[HSE06 on r²SCAN geometries] amorphous In-Ga oxide (In:Ga = 3:1), O atom (bonded to 2 In and 1 Ga; 3.16 Å from the defect) at an O vacancy holding two H (charge +2; as one H on metal and a hydroxyl; the missing O was bonded to 3 In; nearest metals In at 1.8 Å, In at 2.2 Å, In at 2.3 Å, In at 3.7 Å and In at 3.7 Å) (remark: such values missed their lab check; a learned potential made the glass): electric quadrupole coupling constant C_Q of the O-17 nucleus = 5.27 MHz